Calculated properties

crystal & space group & case & theory & remark & result \\
\hline
HfZrO4 & Cmmm & interstitial P & DD-RSH-CAM & a lower state may be missing; a charge may not be stable; this method missed its lab check on levels & free-to-bound emission linewidth at 300 K (hole capture in charge state -4) 0.53 eV \\
Ag (metallic silver) & Fm3̄m, #225 & suspended (110)-oriented film, 3.05 nm in thickness,, thickness of 21 atomic planes & DFT (r2SCAN) & - & g(EF), electronic density of states per atom at the Fermi level 0.275 states/(eV atom) \\
gas-phase reaction CoCp(CO)(py) → CoCp(py) + CO & - & py: pyridine & a collision-limit estimate on r2SCAN-D4//PBE0-D3(BJ) & not checked against measurements; a ground state's spin is unsure & log10 of an upper bound on the high-pressure rate constant in s⁻¹ at 200 °C 2.0; log10 of an upper bound on the high-pressure rate constant in s⁻¹ at 300 °C 4.7; log10 of an upper bound on the high-pressure rate constant in s⁻¹ at 400 °C 6.5 \\
reactant complex of the gas-phase reaction HfCpCl3 + Si(OCH3)(OSiH3)3 → Hf(OSi(OSiH3)3)Cl3 + cyclo[CH(CH3)CHCHCHCH] & - & singlet; second reactant: a molecular model of a methoxy group; surface modeled: silica & ωB97X-D3(BJ) & - & S_rel (298 K, 1 bar, separated reactants as zero) -266.4 J/(mol K); r_Hf–O (extra reactant–reactant bond) 2.36 angstrom; Mayer bond order of the additional Hf–O bond between the two reactants 0.24; sum of Hirshfeld charges on the atoms of the first reactant -0.15 e \\
α-cristobalite SiO2(101) with 4.9 single silanols per nm² & - & etch step (*O)3Si(NH2) + HCl(g) → (*O)2SiCl(NH2) + *OH (HCl breaking the Si-O back bond), 1.63 nm² cell & r2SCAN+rVV10 & so low a frequency is only rough & lower limit on the imaginary-mode frequency νi at the saddle point 69 1/cm \\
gaseous AlMe(NH2) & - & name: amido(methyl)aluminium & ωB97M-V//ωB97X-D3(BJ) & not checked against measurements & vertical ionisation energy (VIE) 7.14 eV; adiabatic ionization energy (AIE) 6.24 eV; EA (vertical) 0.68 eV; AEA 0.99 eV; anion VDE 1.21 eV \\
a-Si₄O₅N₂ & - & reaction Si-O + HF → Si-F + H-O of one molecule with one Si-O bond, scission of one 1.64 Å bond chosen for its low-lying transition state, with 3 O and 1 N around the attacked silicon and 2 Si subtending 94° at the leaving oxygen & rev-vdW-DF2 on r2SCAN+rVV10 geometries & the same calculation in r2SCAN+rVV10 missed its lab check on reaction energies; a learned potential made the glass & reaction energy ΔE referenced to the isolated molecule and the bare glass, negative if favorable -1.05 eV \\
bare Mo(110) surface & - & reaction [C6H17N2Si]* + Mo(C6H6)2 → [C6H17N2Si]Mo(C6H6)* + C6H6 at a full inhibitor layer of bis(dimethylamino)dimethylsilane (bound by SiMe2(NMe2)2 → SiC6H17N2* + ½ H2; 2.0 per nm²), supercell area of 1.54 nm² & optB88-vdW//r2SCAN+rVV10 & not checked against measurements; a structure isn't fully relaxed & overall energy change of reaction from isolated reactants to isolated products 2.20 eV \\
Nb-doped SnO₂ (P42/mnm, 6.25% of Sn sites substituted, 1.7×10²¹ cm⁻³) & - & host at its undoped r2SCAN lattice constants, with an ordered array of neutral impurities & DFT (r2SCAN) & not checked against measurements & average relative lattice constant change expected on relaxing the supercell 0.065 %; eigenstrain along the c axis 0.253 %; in-plane lattice strain (⊥ c) on relaxing the cell -0.029 %; doping-induced linear strain coefficient β (ε = βN) 0.38 Å³; calculated strain-only band gap change ΔEg on doping -0.030 eV \\
cubic aluminium arsenide & - & Sb replacing Al (Sb_Al) & r2SCAN with HSE06 band edges & such peaks were too low in GaN & free-to-bound emission peak (radiative electron capture, initial q = +2) 0.95 eV \\
H-covered GaN(0001), with one Mg atom in the nearest like top site that isn't bonded to the site & - & reaction H* + H* → H2(g) (recombinative desorption) at two neighbouring top atoms (Ga-H and Ga-H), fractional H surface coverage 0.75, slab supercell with 1.05 nm² surface area per side & r2SCAN+rVV10 & other bonds change too; the saddle covers only a later part of the step; the surface rearranged as it relaxed & ZPE correction to Ea -0.13 eV \\
non-crystalline InGaZnO₄ formed by cooling at 3 kelvin per picosecond & - & O atom (bonded to 1 In and 2 Ga; 2.85 Å from the defect) at an O vacancy (charge 0; the missing O was bonded to 2 In, 1 Ga and 1 Zn; nearest metals Zn at 1.5 Å, In at 1.9 Å, Ga at 2.1 Å, In at 3.0 Å and Ga at 3.6 Å) & HSE06 on r2SCAN geometries & such values missed their lab check; a learned potential made the glass; includes a lasting rearrangement of the glass & nuclear quadrupole coupling constant C_Q of ¹⁷O 4.52 MHz \\